Calculated properties

crystal  symmetry  case  theory  remark  result
interstitial Ga in OSG (SiCOH) (a quarter of bridging linkages CH₂)  -  charge state +3, E_F at midgap, averaged over the lowest-energy site of each cell  DFT (r2SCAN)  not checked against measurements; the glass is a bond-switching model  formation energy with μ_Ga = E(bulk Ga) 7.88 eV; insertion energy relative to an isolated Ga atom 5.05 eV
NiAl  Pm-3m  interstitial F, most stable site, F next to 2 Al and 2 Ni, F taken from F2 gas  DFT (r2SCAN)  not checked against measurements  dissolution energy neglecting zero-point vibrations 0.12 eV; solution energy E_sol including zero-point energy 0.15 eV
interstitial Ga atom in a-SiOₓ (x = 1.5)  -  charge state +1, E_F at midgap, averaged over the lowest-energy site of each cell  r2SCAN+rVV10 on r2SCAN geometries  not checked against measurements; the glass is a bond-switching model  formation energy with μ_Ga = E(bulk Ga) 1.63 eV; insertion energy relative to an isolated Ga atom -1.40 eV
reduced-density amorphous SiO₂  -  one triplet O2 molecule, lowest-energy site in one cell, centered 3.14 Å from the nearest atom of the pristine glass, shortest O–O contact 3.15 Å  PBE0-D3(BJ) on r2SCAN+rVV10 geometries  not checked against measurements; the glass is a bond-switching model; the search can miss sites where the gas takes an electron or reacts  ΔE_sol (free gas → dissolved state, negative if exothermic) -0.20 eV